DFT results

Calculations on a Zn atom (bonded to 4 O; 3.54 Å from the defect) at an O vacancy holding one H (charge +1; as H on metal; the missing O was bonded to 1 Ga and 3 Zn; nearest metals Zn at 1.5 Å, Zn at 2.1 Å, Zn at 2.1 Å, Ga at 2.4 Å and Zn at 3.4 Å) in a-Ga-Zn-O (cation ratio Ga:Zn = 1:5) with DFT-r2SCAN (remark: such values missed their lab check; a learned potential made the glass) yield a ⁶⁷Zn quadrupolar coupling constant C_Q of 20.3 MHz and an EFG tensor asymmetry of 0.13. Calculations on a Zn atom (bonded to 4 O; 3.57 Å from the defect) at an O vacancy holding one H (charge -1; as H on metal; the missing O was bonded to 1 In and 3 Zn; nearest metals Zn at 2.0 Å, Zn at 2.1 Å, Zn at 2.4 Å, In at 2.5 Å and Zn at 3.1 Å) in a-In-Zn-O (cation ratio In:Zn = 1:3) with LAK on r²SCAN geometries (remark: such values missed their lab check; a learned potential made the glass; it may ionize in a larger cell; metals trap two of the electrons, and in HSE06 such forms are almost never as stable as charge +1; includes a lasting rearrangement of the glass) yield a ⁶⁷Zn quadrupolar coupling constant C_Q of 42.6 MHz. With r²SCAN with semicore states, we obtain for a Zn atom (bonded to 5 O at 1.97 to 2.37 Å) in amorphous In-Zn oxide (In:Zn = 1:1) (defect-free, quenched sample 4) (remark: such values missed their lab check; a learned potential made the glass) a ⁶⁷Zn quadrupolar coupling constant C_Q of 14.2 MHz. With LAK on r²SCAN geometries, we obtain for a Zn atom (bonded to 5 O at 1.99 to 2.20 Å) in amorphous InGaZnO<sub>4</sub> generated with a cooling rate of 3 K/ps (melt-quench model no. 1, without defects) (remark: such values missed their lab check; a learned potential made the glass) a ⁶⁷Zn quadrupolar coupling constant C_Q of -12.5 MHz.